Simulation summary

* LiCaTa2O6F (space group Imma): r2SCAN electron density-of-states effective mass 0.93 m_e, 300 K effective density of conduction-band states N_C 2.3e+19 cm⁻³, CB1–CB2 separation 0.03 eV, effective mass (holes) 2.6 m_e, hole DOS effective mass 5.1 m_e, hole effective density of states (Nv) at 300 K 2.9e+20 cm⁻³